gaseous SiCl2(PH3), name: dichloro(phosphine)silicon by G0W0@ωB97X-D3(BJ)//ωB97X-D3(BJ) -> binding energy of occupied level 1 counted down from the HOMO, degenerate levels counted once 8.7 eV, binding energy of occupied level 2 counted down from the HOMO, degenerate levels counted once 11.0 eV, binding energy of occupied level 3 counted down from the HOMO, degenerate levels counted once 11.5 eV, binding energy of occupied level 4 counted down from the HOMO, degenerate levels counted once 12.3 eV, binding energy of occupied level 5 counted down from the HOMO, degenerate levels counted once 13.1 eV, binding energy of occupied level 6 counted down from the HOMO, degenerate levels counted once 13.2 eV
gaseous GeMe2Cl, name: chlorodimethylgermanium by G0W0@ωB97X-D3(BJ)//ωB97X-D3(BJ) (remark: not checked against measurements) -> binding energy of occupied level 1 counted down from the HOMO, degenerate levels counted once 8.3 eV, binding energy of occupied level 2 counted down from the HOMO, degenerate levels counted once 10.6 eV, binding energy of occupied level 3 counted down from the HOMO, degenerate levels counted once 10.8 eV, binding energy of occupied level 4 counted down from the HOMO, degenerate levels counted once 11.4 eV, binding energy of occupied level 5 counted down from the HOMO, degenerate levels counted once 11.7 eV, binding energy of occupied level 6 counted down from the HOMO, degenerate levels counted once 12.0 eV
gaseous GaCp, name: (cyclopentadienyl)gallium by G0W0@ωB97X-D3(BJ)//ωB97X-D3(BJ) -> binding energy of occupied level 1 counted down from the HOMO, degenerate levels counted once 8.9 eV
gaseous MoMe3, name: trimethylmolybdenum by G0W0@ωB97X-D3(BJ)//ωB97X-D3(BJ) (remark: not checked against measurements) -> binding energy of occupied level 1 counted down from the HOMO, degenerate levels counted once 7.8 eV, binding energy of occupied level 2 counted down from the HOMO, degenerate levels counted once 7.9 eV, binding energy of occupied level 3 counted down from the HOMO, degenerate levels counted once 9.8 eV, binding energy of occupied level 4 counted down from the HOMO, degenerate levels counted once 10.1 eV, binding energy of occupied level 5 counted down from the HOMO, degenerate levels counted once 10.2 eV, binding energy of occupied level 6 counted down from the HOMO, degenerate levels counted once 10.4 eV
gaseous GeHMe, name: hydrido(methyl)germanium by G0W0@ωB97X-D3(BJ)//ωB97X-D3(BJ) -> binding energy of occupied level 1 counted down from the HOMO, degenerate levels counted once 8.8 eV, binding energy of occupied level 2 counted down from the HOMO, degenerate levels counted once 11.0 eV, binding energy of occupied level 3 counted down from the HOMO, degenerate levels counted once 14.3 eV, binding energy of occupied level 4 counted down from the HOMO, degenerate levels counted once 16.5 eV
gaseous WCl5(NMe3), name: pentachloro(trimethylamine)tungsten by G0W0@ωB97X-D3(BJ)//ωB97X-D3(BJ) (remark: not checked against measurements) -> binding energy of occupied level 1 counted down from the HOMO, degenerate levels counted once 8.2 eV, binding energy of occupied level 2 counted down from the HOMO, degenerate levels counted once 10.5 eV, binding energy of occupied level 3 counted down from the HOMO, degenerate levels counted once 10.9 eV, binding energy of occupied level 4 counted down from the HOMO, degenerate levels counted once 11.1 eV, binding energy of occupied level 5 counted down from the HOMO, degenerate levels counted once 11.2 eV, binding energy of occupied level 6 counted down from the HOMO, degenerate levels counted once 11.2 eV
gaseous Hf(NMe2)4, name: tetrakis(dimethylamido)hafnium (TDMAH) by G0W0@ωB97X-D3(BJ)//ωB97X-D3(BJ) (remark: not checked against measurements) -> binding energy of occupied level 1 counted down from the HOMO, degenerate levels counted once 7.8 eV, binding energy of occupied level 2 counted down from the HOMO, degenerate levels counted once 8.2 eV, binding energy of occupied level 3 counted down from the HOMO, degenerate levels counted once 8.4 eV, binding energy of occupied level 4 counted down from the HOMO, degenerate levels counted once 10.9 eV, binding energy of occupied level 5 counted down from the HOMO, degenerate levels counted once 11.2 eV, binding energy of occupied level 6 counted down from the HOMO, degenerate levels counted once 12.8 eV
gaseous B(CH2SiMe3)Cl2, name: dichloro(trimethylsilylmethyl)borane by G0W0@ωB97X-D3(BJ)//ωB97X-D3(BJ) -> binding energy of occupied level 1 counted down from the HOMO, degenerate levels counted once 10.8 eV, binding energy of occupied level 2 counted down from the HOMO, degenerate levels counted once 11.1 eV, binding energy of occupied level 3 counted down from the HOMO, degenerate levels counted once 11.4 eV, binding energy of occupied level 4 counted down from the HOMO, degenerate levels counted once 11.9 eV, binding energy of occupied level 5 counted down from the HOMO, degenerate levels counted once 13.1 eV, binding energy of occupied level 6 counted down from the HOMO, degenerate levels counted once 13.6 eV
gaseous CHClBr2, name: dibromochloromethane by G0W0@ωB97X-D3(BJ)//ωB97X-D3(BJ) -> binding energy of occupied level 1 counted down from the HOMO, degenerate levels counted once 10.6 eV, binding energy of occupied level 2 counted down from the HOMO, degenerate levels counted once 11.1 eV, binding energy of occupied level 3 counted down from the HOMO, degenerate levels counted once 11.4 eV, binding energy of occupied level 4 counted down from the HOMO, degenerate levels counted once 12.3 eV, binding energy of occupied level 5 counted down from the HOMO, degenerate levels counted once 15.2 eV, binding energy of occupied level 6 counted down from the HOMO, degenerate levels counted once 15.4 eV
gaseous AlMe(PH3), name: methyl(phosphine)aluminium by G0W0@ωB97X-D3(BJ)//ωB97X-D3(BJ) -> binding energy of occupied level 1 counted down from the HOMO, degenerate levels counted once 7.2 eV
gaseous SiH3Et, name: ethylsilane by G0W0@ωB97X-D3(BJ)//ωB97X-D3(BJ) -> binding energy of occupied level 1 counted down from the HOMO, degenerate levels counted once 11.2 eV, binding energy of occupied level 2 counted down from the HOMO, degenerate levels counted once 12.2 eV, binding energy of occupied level 3 counted down from the HOMO, degenerate levels counted once 13.1 eV, binding energy of occupied level 4 counted down from the HOMO, degenerate levels counted once 13.5 eV, binding energy of occupied level 5 counted down from the HOMO, degenerate levels counted once 14.9 eV, binding energy of occupied level 6 counted down from the HOMO, degenerate levels counted once 15.7 eV
gaseous AlH(NHtBu), name: (tert-butylamido)hydridoaluminium by G0W0@ωB97X-D3(BJ)//ωB97X-D3(BJ) (remark: not checked against measurements) -> binding energy of occupied level 1 counted down from the HOMO, degenerate levels counted once 7.7 eV, binding energy of occupied level 2 counted down from the HOMO, degenerate levels counted once 9.1 eV, binding energy of occupied level 3 counted down from the HOMO, degenerate levels counted once 11.1 eV, binding energy of occupied level 4 counted down from the HOMO, degenerate levels counted once 11.4 eV, binding energy of occupied level 5 counted down from the HOMO, degenerate levels counted once 12.0 eV, binding energy of occupied level 6 counted down from the HOMO, degenerate levels counted once 12.2 eV
gaseous CuMe, name: methylcopper by G0W0@ωB97X-D3(BJ)//ωB97X-D3(BJ) (remark: not checked against measurements) -> binding energy of occupied level 1 counted down from the HOMO, degenerate levels counted once 8.5 eV, binding energy of occupied level 2 counted down from the HOMO, degenerate levels counted once 9.9 eV, binding energy of occupied level 3 counted down from the HOMO, degenerate levels counted once 10.7 eV, binding energy of occupied level 4 counted down from the HOMO, degenerate levels counted once 13.4 eV, binding energy of occupied level 5 counted down from the HOMO, degenerate levels counted once 21.2 eV
gaseous CaF2, name: calcium difluoride by G0W0@ωB97X-D3(BJ)//ωB97X-D3(BJ) -> binding energy of occupied level 1 counted down from the HOMO, degenerate levels counted once 12.6 eV
gaseous SnF4(thf), name: tetrafluoro(tetrahydrofuran)tin by G0W0@ωB97X-D3(BJ)//ωB97X-D3(BJ) -> binding energy of occupied level 1 counted down from the HOMO, degenerate levels counted once 12.0 eV
gaseous Pd(MeCp)(allyl), name: (allyl)(methylcyclopentadienyl)palladium by G0W0@ωB97X-D3(BJ)//ωB97X-D3(BJ) (remark: not checked against measurements) -> binding energy of occupied level 1 counted down from the HOMO, degenerate levels counted once 7.0 eV, binding energy of occupied level 2 counted down from the HOMO, degenerate levels counted once 7.9 eV, binding energy of occupied level 3 counted down from the HOMO, degenerate levels counted once 8.9 eV, binding energy of occupied level 4 counted down from the HOMO, degenerate levels counted once 9.3 eV, binding energy of occupied level 5 counted down from the HOMO, degenerate levels counted once 9.7 eV, binding energy of occupied level 6 counted down from the HOMO, degenerate levels counted once 10.2 eV
gaseous SeS2, name: selenium disulfide by G0W0@ωB97X-D3(BJ)//ωB97X-D3(BJ) (remark: spin-contaminated) -> binding energy of occupied level 1 counted down from the HOMO, degenerate levels counted once 9.7 eV, binding energy of occupied level 2 counted down from the HOMO, degenerate levels counted once 9.9 eV, binding energy of occupied level 3 counted down from the HOMO, degenerate levels counted once 12.7 eV, binding energy of occupied level 4 counted down from the HOMO, degenerate levels counted once 13.1 eV, binding energy of occupied level 5 counted down from the HOMO, degenerate levels counted once 13.8 eV, binding energy of occupied level 6 counted down from the HOMO, degenerate levels counted once 18.7 eV
gaseous TiCl2I, name: dichloroiodotitanium by G0W0@ωB97X-D3(BJ)//ωB97X-D3(BJ) (remark: not checked against measurements) -> binding energy of occupied level 1 counted down from the HOMO, degenerate levels counted once 9.6 eV, binding energy of occupied level 2 counted down from the HOMO, degenerate levels counted once 10.4 eV, binding energy of occupied level 3 counted down from the HOMO, degenerate levels counted once 11.4 eV, binding energy of occupied level 4 counted down from the HOMO, degenerate levels counted once 11.5 eV, binding energy of occupied level 5 counted down from the HOMO, degenerate levels counted once 12.4 eV, binding energy of occupied level 6 counted down from the HOMO, degenerate levels counted once 12.6 eV
gaseous LiF, name: lithium fluoride by G0W0@ωB97X-D3(BJ)//ωB97X-D3(BJ) -> binding energy of occupied level 1 counted down from the HOMO, degenerate levels counted once 11.3 eV
gaseous Nb(NtBu)Cl2, name: (tert-butylimido)dichloroniobium by G0W0@ωB97X-D3(BJ)//ωB97X-D3(BJ) (remark: not checked against measurements) -> binding energy of occupied level 1 counted down from the HOMO, degenerate levels counted once 8.2 eV, binding energy of occupied level 2 counted down from the HOMO, degenerate levels counted once 9.9 eV, binding energy of occupied level 3 counted down from the HOMO, degenerate levels counted once 10.4 eV, binding energy of occupied level 4 counted down from the HOMO, degenerate levels counted once 11.8 eV, binding energy of occupied level 5 counted down from the HOMO, degenerate levels counted once 12.1 eV, binding energy of occupied level 6 counted down from the HOMO, degenerate levels counted once 12.6 eV
gaseous Y(allyl)3, name: tris(allyl)yttrium by G0W0@ωB97X-D3(BJ)//ωB97X-D3(BJ) (remark: not checked against measurements) -> binding energy of occupied level 1 counted down from the HOMO, degenerate levels counted once 7.5 eV, binding energy of occupied level 2 counted down from the HOMO, degenerate levels counted once 7.9 eV, binding energy of occupied level 3 counted down from the HOMO, degenerate levels counted once 11.0 eV, binding energy of occupied level 4 counted down from the HOMO, degenerate levels counted once 11.8 eV, binding energy of occupied level 5 counted down from the HOMO, degenerate levels counted once 12.8 eV, binding energy of occupied level 6 counted down from the HOMO, degenerate levels counted once 13.2 eV
gaseous TiCpF2, name: (cyclopentadienyl)difluorotitanium by G0W0@ωB97X-D3(BJ)//ωB97X-D3(BJ) (remark: not checked against measurements) -> binding energy of occupied level 1 counted down from the HOMO, degenerate levels counted once 8.1 eV, binding energy of occupied level 2 counted down from the HOMO, degenerate levels counted once 9.7 eV, binding energy of occupied level 3 counted down from the HOMO, degenerate levels counted once 9.9 eV, binding energy of occupied level 4 counted down from the HOMO, degenerate levels counted once 13.8 eV, binding energy of occupied level 5 counted down from the HOMO, degenerate levels counted once 13.8 eV, binding energy of occupied level 6 counted down from the HOMO, degenerate levels counted once 13.8 eV
gaseous Ti(SiH3)(NMe2)3, name: tris(dimethylamido)(silyl)titanium by G0W0@ωB97X-D3(BJ)//ωB97X-D3(BJ) (remark: not checked against measurements) -> binding energy of occupied level 1 counted down from the HOMO, degenerate levels counted once 8.1 eV, binding energy of occupied level 2 counted down from the HOMO, degenerate levels counted once 8.6 eV, binding energy of occupied level 3 counted down from the HOMO, degenerate levels counted once 11.2 eV, binding energy of occupied level 4 counted down from the HOMO, degenerate levels counted once 11.3 eV, binding energy of occupied level 5 counted down from the HOMO, degenerate levels counted once 11.3 eV, binding energy of occupied level 6 counted down from the HOMO, degenerate levels counted once 13.2 eV
gaseous Au(N2), name: (dinitrogen)gold by G0W0@ωB97X-D3(BJ)//ωB97X-D3(BJ) (remark: not checked against measurements) -> binding energy of occupied level 1 counted down from the HOMO, degenerate levels counted once 8.8 eV, binding energy of occupied level 2 counted down from the HOMO, degenerate levels counted once 10.8 eV, binding energy of occupied level 3 counted down from the HOMO, degenerate levels counted once 11.1 eV, binding energy of occupied level 4 counted down from the HOMO, degenerate levels counted once 15.7 eV, binding energy of occupied level 5 counted down from the HOMO, degenerate levels counted once 16.9 eV, binding energy of occupied level 6 counted down from the HOMO, degenerate levels counted once 19.1 eV
gaseous V(O)Me2, name: dimethyloxovanadium by G0W0@ωB97X-D3(BJ)//ωB97X-D3(BJ) (remark: not checked against measurements) -> binding energy of occupied level 1 counted down from the HOMO, degenerate levels counted once 8.9 eV, binding energy of occupied level 2 counted down from the HOMO, degenerate levels counted once 9.9 eV, binding energy of occupied level 3 counted down from the HOMO, degenerate levels counted once 10.4 eV, binding energy of occupied level 4 counted down from the HOMO, degenerate levels counted once 10.5 eV, binding energy of occupied level 5 counted down from the HOMO, degenerate levels counted once 12.3 eV, binding energy of occupied level 6 counted down from the HOMO, degenerate levels counted once 12.5 eV
gaseous RuCl4, name: ruthenium tetrachloride by G0W0@ωB97X-D3(BJ)//ωB97X-D3(BJ) (remark: not checked against measurements; a ground state's spin is unsure) -> binding energy of occupied level 1 counted down from the HOMO, degenerate levels counted once 9.9 eV, binding energy of occupied level 2 counted down from the HOMO, degenerate levels counted once 12.0 eV, binding energy of occupied level 3 counted down from the HOMO, degenerate levels counted once 12.9 eV, binding energy of occupied level 4 counted down from the HOMO, degenerate levels counted once 13.9 eV, binding energy of occupied level 5 counted down from the HOMO, degenerate levels counted once 14.3 eV, binding energy of occupied level 6 counted down from the HOMO, degenerate levels counted once 14.5 eV
gaseous IrCp(SMe2), name: (cyclopentadienyl)(dimethyl sulfide)iridium by G0W0@ωB97X-D3(BJ)//ωB97X-D3(BJ) (remark: not checked against measurements; a ground state's spin is unsure) -> binding energy of occupied level 1 counted down from the HOMO, degenerate levels counted once 6.0 eV, binding energy of occupied level 2 counted down from the HOMO, degenerate levels counted once 7.0 eV, binding energy of occupied level 3 counted down from the HOMO, degenerate levels counted once 7.1 eV, binding energy of occupied level 4 counted down from the HOMO, degenerate levels counted once 7.5 eV, binding energy of occupied level 5 counted down from the HOMO, degenerate levels counted once 9.0 eV, binding energy of occupied level 6 counted down from the HOMO, degenerate levels counted once 9.8 eV
gaseous Ru(O)H2, name: dihydridooxoruthenium by G0W0@ωB97X-D3(BJ)//ωB97X-D3(BJ) (remark: not checked against measurements) -> binding energy of occupied level 1 counted down from the HOMO, degenerate levels counted once 9.2 eV, binding energy of occupied level 2 counted down from the HOMO, degenerate levels counted once 9.6 eV, binding energy of occupied level 3 counted down from the HOMO, degenerate levels counted once 10.5 eV, binding energy of occupied level 4 counted down from the HOMO, degenerate levels counted once 11.6 eV, binding energy of occupied level 5 counted down from the HOMO, degenerate levels counted once 11.9 eV, binding energy of occupied level 6 counted down from the HOMO, degenerate levels counted once 12.0 eV
gaseous InH3(OH2), name: aquatrihydridoindium by G0W0@ωB97X-D3(BJ)//ωB97X-D3(BJ) -> binding energy of occupied level 1 counted down from the HOMO, degenerate levels counted once 10.1 eV
gaseous NbCl5(NCMe), name: (acetonitrile)pentachloroniobium by G0W0@ωB97X-D3(BJ)//ωB97X-D3(BJ) (remark: not checked against measurements) -> binding energy of occupied level 1 counted down from the HOMO, degenerate levels counted once 10.3 eV, binding energy of occupied level 2 counted down from the HOMO, degenerate levels counted once 11.0 eV, binding energy of occupied level 3 counted down from the HOMO, degenerate levels counted once 11.4 eV, binding energy of occupied level 4 counted down from the HOMO, degenerate levels counted once 12.2 eV, binding energy of occupied level 5 counted down from the HOMO, degenerate levels counted once 12.9 eV, binding energy of occupied level 6 counted down from the HOMO, degenerate levels counted once 13.1 eV
gaseous BH2(vinyl), name: vinylborane by G0W0@ωB97X-D3(BJ)//ωB97X-D3(BJ) -> binding energy of occupied level 1 counted down from the HOMO, degenerate levels counted once 10.9 eV, binding energy of occupied level 2 counted down from the HOMO, degenerate levels counted once 12.3 eV, binding energy of occupied level 3 counted down from the HOMO, degenerate levels counted once 14.4 eV, binding energy of occupied level 4 counted down from the HOMO, degenerate levels counted once 15.9 eV, binding energy of occupied level 5 counted down from the HOMO, degenerate levels counted once 17.4 eV, binding energy of occupied level 6 counted down from the HOMO, degenerate levels counted once 19.8 eV
gaseous MgCl(NEtMe), name: chloro(ethylmethylamido)magnesium by G0W0@ωB97X-D3(BJ)//ωB97X-D3(BJ) -> binding energy of occupied level 1 counted down from the HOMO, degenerate levels counted once 8.0 eV